Calculated properties

## ordered Sn₀.₂₅Ge₀.₇₅Se₀.₅S₀.₂₅Te₀.₂₅ in Pm
r2SCAN+rVV10 results
Se–neighbour distance averaged over the 3 closest atoms: 2.574 angstrom
S–neighbour distance averaged over the 3 closest atoms: 2.534 angstrom

## BaZnAgGe₂ in I4̄m2
BEEF-vdW results
average volume per atom: 23.6 A^3/atom

## TiCrNiAl in F4̄3m, -1.2% uniaxial strain along [001]
DFT-PBEsol results
lowest optical phonon frequency at Γ (imaginary shown as negative): 216.4 cm-1

## CrTiCN in R3m, at 7.5 GPa
PET-OMat-S (machine-learned potential) results
average volume per atom: 9.0 A^3/atom

## HgMg₂SSe₂ in P3m1
DFT-PBEsol results
remark: doubtful
static dielectric constant κ: 11.3

## TaP (tantalum phosphide) in Pnma
HISS results
lowest optical phonon frequency at Γ (imaginary shown as negative): 95.55 cm-1

## V₅Mo₂ in I4/mmm, at 2.5 GPa
PET-OMAD-S (machine-learned potential) results
average volume per atom: 13.4 A^3/atom

## Fe₅Ga in C2/m, +0.8% uniaxial strain along [010]
PET-OMat-S (machine-learned potential) results
lowest optical phonon frequency at Γ (imaginary shown as negative): 126.6 cm-1

## LuTaS₄ in C2/c, +0.5% uniaxial strain along [001]
optB88-vdW results
calculated band gap: 0.51 eV

## CsHf₂N₃ in P3̄m1
DFT (LDA) results
remark: doubtful: it includes the strain energy of another functional's geometry
ΔEf: -1.90 eV/atom

## pyrochlore Sc2Si2O7 in Fd-3m, at 4 GPa
DFT-HSE06 results
calculated band gap: 5.76 eV

## ordered Cd₀.₅Mg₀.₅S in R3m
DFT-HSE06 results
lowest optical phonon frequency at Γ (imaginary shown as negative): 39.02 cm-1

## BaSrHgP2 in Cmc21
mBEEF results
average electron effective mass: 0.24 m_0

## RhAsTe in P213
DD-RSH-CAM results
calculated band gap: 0.92 eV

## ordered Ga₀.₅In₀.₅As in R3̄m
DFT-HSE06 results
density of states within about 0.2 eV of the Fermi energy: 0.474 states/eV per atom
⟨vF⟩: 8.241 10⁵ m/s

## ordered In₀.₂₅Al₀.₇₅As₀.₂₅Sb₀.₇₅ in R3m
PET-OMAD-S (machine-learned potential) results
Hill shear modulus: 24.49 GPa
Young's modulus (Voigt–Reuss–Hill average): 63.24 GPa
elastic constant C11: 85.65 GPa
elastic constant C12: 33.21 GPa
elastic constant C13: 29.35 GPa
elastic constant C33: 100.3 GPa